When silicon-site chromium (CrSi) in 4H-silicon carbide (4H polytype, charge -1, spin 3/2, on the quasi-cubic site of Si, about Cs symmetry, nucleus: Cr with 4 C at 2.00 to 2.03 Å, part of the defect and with the most spin) is calculated with PBEsol on HSE06 geometries, the atomic spin population (Voronoi partitioning) is 2.529 electrons.

We ran r2SCAN on HSE06 geometries on a tin–carbon defect pair (Sn_Si–Cᵢ) in diamond cubic silicon (charge +1, spin 1/2, about Cs symmetry, nucleus: Si with 4 Si at 2.33 to 2.36 Å, 3.39 Å from the atom with the most spin, mean of 2 alike) (remark: sensitive to the k-mesh) and found that its atomic spin population (Voronoi partitioning) is 0.039 electrons.